Calculated properties

HISS run on NiFe in P42/mmc, no. 131, optimization started from an orthorhombic Pmmm cell (remark: doubtful: it includes the strain energy of another functional's geometry) finished: relative energy vs. the P42/mmc polymorph = -0.10 meV per atom